Calculated properties

Formula	Space group	Theory	Remark	Enthalpy of mixing ΔH_mix from the Cm end members Bi₃SbPO₄Cl and Bi₃SbAsO₄Cl [meV per atom]
Bi6Sb2AsPO8Cl2	P1	r²SCAN	doubtful: it includes the strain energy of another functional's geometry	0.607